{"compound": "ordered Sn0.25Si0.25Ge0.5", "space_group": "P3m1", "system": "(0001) in-plane biaxial strain of -2%", "method": "rSCAN", "theoretical electronic band gap [eV]": 0.0}